Simulation summary

Compound & Case & Method & Remark & Barrier to permeation (highest point of the easiest path through the glass, relative to the free gas, median over 5 cells) [eV] \\
\hline
Ta$_3$N$_5$ in the amorphous state & one He atom & PBE0-D3(BJ) on r2SCAN+rVV10 geometries & not checked against measurements; a learned potential made the glass & 1.71 \\